Computed values

Crystal  Space group  Case  Method  Remark  net reaction energy per atom removed [eV]
CaF2(111) slab  -  reaction Ca* + 2 F* + 2 CH4(g) → Ca vacancy + Ca(CH3)2(g) + 2 HF(g) at a top Ca atom (originally bonded to 7 F), 1.52 nm² cell  RPBE//r2SCAN+rVV10  r2SCAN+rVV10 missed its lab check on which materials etch  10.13
HfF4(100) slab  -  reaction Hf* + 4 F* + 3 H(Me2amd)(g) → Hf vacancy + HfF(Me2amd)3(g) + 3 HF(g) (Me2amd = N,N'-dimethylacetamidinate) at a top Hf atom (originally bonded to 6 F), 1.52 nm² cell  rev-vdW-DF2//r2SCAN+rVV10  r2SCAN+rVV10 missed its lab check on which materials etch  4.01
fluorinated m-HfO2(-111) with 18.3 F/nm²  -  reaction Hf* + 4 F* + PMe3(g) → Hf vacancy + HfF4(PMe3)(g) at a top Hf atom (originally bonded to already come out onto the surface, 6.3 Å from its site, and has 6 F), in a rebuilt form of the surface, 1.31 nm² cell  RPBE//r2SCAN+rVV10  not checked against measurements; the surface has many rebuilt forms, and lower ones may exist; the surface is metastable, as it has a lower form  0.47
solid NiCl2  R-3m  etch reaction NiCl2(s) + NH3(g) → NiCl2(NH3)(g)  rev-vdW-DF2//r2SCAN+rVV10  only r2SCAN+rVV10 has a lab check's verdict  0.99
ZnF2(110) slab  -  reaction Zn* + 2 F* + Hhfac(g) → Zn vacancy + ZnF(hfac)(g) + HF(g) at a top Zn atom (originally bonded to 5 F), 1.65 nm² cell  r2SCAN+rVV10  this method missed its lab check on which materials etch  3.51
(0001) surface of fluorinated α-Al2O3, 15.3 F atoms/nm²  -  reaction Al* + 3 F* + 3 CH3OH(g) → Al vacancy + Al(OCH3)3(g) + 3 HF(g) at a top Al atom (originally bonded to 3 O and 3 F), 1.37 nm² cell  HSE06-D3(BJ)//r2SCAN+rVV10  r2SCAN+rVV10 missed its lab check on which materials etch  6.07
solid InF3  R-3c  etch reaction InF3(s) + 3 HCl(g) → InCl3(g) + 3 HF(g)  rev-vdW-DF2//r2SCAN+rVV10  only r2SCAN+rVV10 has a lab check's verdict  1.17
solid Ga2O3  C2/m  etch reaction 1/2 Ga2O3(s) + 3 Htfac(g) → Ga(tfac)3(g) + 1.5 H2O(g) (tfac = trifluoroacetylacetonate)  rev-vdW-DF2//r2SCAN+rVV10  only r2SCAN+rVV10 has a lab check's verdict  -0.10
bulk ZnCl2  Pna21  etch reaction ZnCl2(s) + 2 CH3OH(g) → Zn(OCH3)2(g) + 2 HCl(g)  r2SCAN+rVV10  -  3.70
LaF3(0001)  -  reaction La* + 3 F* + 3 SiI4(g) → La vacancy + LaI3(g) + 3 SiFI3(g) at a top La atom (originally bonded to 9 F), 1.33 nm² cell  ωB97M-V//r2SCAN+rVV10  r2SCAN+rVV10 missed its lab check on which materials etch  5.04
AlF3/α-AlF3(01-12) with one AlF3 unit added  -  reaction Al* + 3 F* + 3 SiH4(g) → AlH3(g) + 3 SiH3F(g) at the added Al atom (originally bonded to 5 F), 1.92 nm² cell  r2SCAN+rVV10  this method missed its lab check on which materials etch  5.39
fluorine-passivated wurtzite ZnO(10-10) with 11.9 fluorine atoms per nm²  -  reaction Zn* + 2 F* + 2 N2H4(g) → Zn vacancy + ZnF2(N2H4)2(g) at a top Zn atom (originally bonded to 4 F and 1 O), 1.34 nm² cell  rev-vdW-DF2//r2SCAN+rVV10  not checked against measurements; the surface is metastable, as it has a lower form  0.30
amorphous GaF3  -  reaction Ga* + 3 F* + 3 SiCl4(g) → Ga vacancy + GaCl3(g) + 3 SiFCl3(g) at a top Ga atom (originally bonded to 5 F), 1.39 nm² cell  ωB97M-V//r2SCAN+rVV10  r2SCAN+rVV10 missed its lab check on which materials etch; one site of one small amorphous model  0.23
solid ZrF4  C2/c  etch reaction ZrF4(s) + 2 H(Me2amd)(g) → ZrF2(Me2amd)2(g) + 2 HF(g) (Me2amd = N,N'-dimethylacetamidinate)  HSE06-D3(BJ)//r2SCAN+rVV10  only r2SCAN+rVV10 has a lab check's verdict  2.99
fluorinated m-ZrO2(-111) with 18.0 F/nm²  -  reaction Zr* + 4 F* + 4 C2H6(g) → Zr vacancy + Zr(C2H5)4(g) + 4 HF(g) at a top Zr atom (originally bonded to already come out onto the surface, 6.4 Å from its site, and has 6 F), in a rebuilt form of the surface, 1.33 nm² cell  HSE06-D3(BJ)//r2SCAN+rVV10  r2SCAN+rVV10 missed its lab check on which materials etch; the surface has many rebuilt forms, and lower ones may exist; the surface is metastable, as it has a lower form  12.30
solid HfF4  C2/c  etch reaction HfF4(s) + HBr(g) → HfF3Br(g) + HF(g)  rev-vdW-DF2//r2SCAN+rVV10  only r2SCAN+rVV10 has a lab check's verdict  2.19
ScF3(100) at its fivefold site  -  reaction Sc* + 3 F* + 3 HI(g) → Sc vacancy + ScI3(g) + 3 HF(g) at a top Sc atom (originally bonded to 5 F), 1.62 nm² cell  HSE06-D3(BJ)//r2SCAN+rVV10  r2SCAN+rVV10 missed its lab check on which materials etch; the vacancy's form may be peculiar to r2SCAN+rVV10  6.18
Cu(111) with an adatom  -  reaction Cu* + HCl(g) + PMe3(g) → CuCl(PMe3)(g) + 0.5 H2(g) at the added Cu atom (originally bonded to 3 Cu), 1.37 nm² cell  rev-vdW-DF2//r2SCAN+rVV10  not checked against measurements  -1.14
Ir(111) with an adatom  -  reaction Ir* + 2 HCOOH(g) → Ir(HCOO)2(g) + H2(g) at the added Ir atom (originally bonded to 3 Ir), 1.59 nm² cell  rev-vdW-DF2//r2SCAN+rVV10  not checked against measurements; its electronic state is in doubt  2.09